Computed values

Compound; Space group; System; Functional; Remark; Result
Ni₅SnAs₂; No. 71; (001)-oriented surface, film 16.7 angstroms in thickness; DFT (PBEsol); -; work function 5.0 eV
LiCrSe₂; No. 166; (112̄0)-oriented surface, film 7.3 angstroms in thickness; hybrid DFT (HSE06); -; calculated band gap 0.9 eV
Pt₃Cu₄; No. 160; (112̄0)-oriented surface, film 6.7 angstroms in thickness; DFT (PBEsol); -; density of states within about 0.2 eV of the Fermi level 0.842 states/eV per atom
Ra₂PbTeO₆; No. 225; (110)-oriented surface, film 6.2 angstroms in thickness; HISS; -; ionization energy 6.4 eV
SnPtGe; No. 216; (110)-oriented surface, film 4.4 angstroms in thickness; r2SCAN+SOC; -; calculated band gap 0.0 eV
YAuSi; No. 189; (101̄0)-oriented surface, film 12.0 angstroms in thickness; hybrid DFT (HSE06); doubtful: it includes the strain energy of another functional's geometry; surface energy 1.6 J/m²
Zr₃S; No. 63; (010)-oriented surface, film 10.0 angstroms in thickness; DFT (r2SCAN); -; density of states within about 0.2 eV of the Fermi level 0.954 states/eV per atom
Nb; No. 194; (101̄0)-oriented surface, film 4.7 angstroms in thickness; hybrid DFT (HSE06); -; density of states within about 0.2 eV of the Fermi level 1.191 states/eV per atom